DFT results

RbScTe2 in R-3m | r²SCANh | calculated bandgap energy: 1.63 eV